[ωB97M-V/SMD//B3LYP-D4 with 12 explicit outer waters plus a DLPNO-CCSD(T) correction found without them] ligand-exchange equilibrium [Sb(OH)4]⁻ + H4SiO4 ⇌ [Sb(H2SiO4)(OH)2(H2O)]⁻ + H2O in water, ligand, in any protonation state: silicate (remark: not checked against measurements, and ωB97M-V/SMD's mean absolute error on binding constants is 1.8 log units): log K at 25 °C = 4.3
[ωB97M-V/SMD//B3LYP-D4 with no outer waters] complexation of aqueous [Ta(C6H4O2)(OH)3(H2O)] by C6H6O2 to form [Ta(C6H4O2)2(OH)(H2O)2] with loss of H2O, ligand, in any protonation state: catecholate (remark: not checked against measurements, and ωB97M-V/SMD's mean absolute error on binding constants is 8.1 log units): log K at 25 °C = -1.1, standard Gibbs free energy of reaction at 25 °C = 6.5 kJ mol⁻¹
[PBE0-D3(BJ)/SMD//B3LYP-D4 with no outer waters] the aqueous equilibrium [RuOF4(HF)] + HF ⇌ [RuF6(H2O)] (remark: not checked against measurements, and ωB97M-V/SMD's mean absolute error on binding constants is 8.1 log units): log K at 25 °C = -26.0
[DLPNO-CCSD(T)/CBS//B3LYP-D4 plus ωB97M-V/SMD solvation with no outer waters] HF binding to [TiF(OH)(H2O)4]²⁺ in water (giving [TiF2(H2O)4]²⁺ + H2O) (remark: not checked against measurements, and ωB97M-V/SMD's mean absolute error on binding constants is 8.1 log units): log K at 25 °C = 0.7